{"compound": "PbZrF₆ (lead hexafluorozirconate)", "space_group": "Fm3̄m, no. 225", "method": "DFT (PBEsol)", "cell volume per atom [Å³/atom]": 22}